First-principles data

## Cu3(SeO3)2Br2 (space group C2/m)
r2SCAN+rVV10 results
me*: 1.60 m_e

## CsSrAs (space group Pnma)
r2SCAN+rVV10 results
me*: 0.53 m_e

## Ra2AcBiO6 (space group R-3)
r2SCAN meta-GGA results
me*: 0.49 m_e

## CsTl2WCl8 (space group P2/m)
r2SCAN+U+rVV10 results
me*: 3.20 m_e

## RuMo2Se4 (space group P-1)
r2SCAN meta-GGA results
me*: 1.00 m_e

## Bi6FeTi4O18 (space group Fmm2)
r2SCAN+U results
me*: 0.86 m_e

## Ba2CoO4 (space group P21/c)
r2SCAN+U results
me*: 8.40 m_e

## potassium neodymium tetraphosphate (space group C2/c)
r2SCAN meta-GGA results
me*: 0.53 m_e

## Bi2SeS2 (space group R-3m)
HSE06 + spin-orbit coupling results
me*: 0.20 m_e

## Tl2HfI5Br (space group I4mm)
r2SCAN+rVV10 results
me*: 1.00 m_e

## Cs2CuCl7 (space group I4/mmm)
r2SCAN+rVV10 results
me*: 0.66 m_e

## rubidium chlorate (space group R3m)
r2SCAN meta-GGA results
me*: 1.40 m_e

## LiSr2TcO6 (space group P21/c)
r2SCAN meta-GGA results
me*: 1.10 m_e

## ZnAl2Se4 (space group I-42m)
r2SCAN meta-GGA results
me*: 0.22 m_e

## K8Br5Cl3 (space group R-3m)
r2SCAN+rVV10 results
me*: 0.41 m_e

## K3HoSi2O7 (space group P6_3/mcm)
r2SCAN meta-GGA results
me*: 0.58 m_e

## NaBa2AgO4 (space group P4/mmm)
r2SCAN meta-GGA results
me*: 0.81 m_e

## C16H12N8S2 (space group P-1)
r2SCAN+rVV10 results
me*: 12.00 m_e

## CsRb2CaF5 (space group Immm)
r2SCAN meta-GGA results
me*: 0.56 m_e

## Y2Cu2O2SeS (space group P4mm)
r2SCAN meta-GGA results
me*: 0.38 m_e

## KAuBr2Cl2 (space group C2/c)
r2SCAN+rVV10 results
me*: 5.20 m_e

## high-temperature germanium diselenide
r2SCAN+rVV10 results
me*: 0.90 m_e

## TaTe2Br6 (space group P-1)
r2SCAN+rVV10 results
me*: 3.20 m_e

## TlCeTe2 (space group R-3m)
r2SCAN+rVV10 results
me*: 14.00 m_e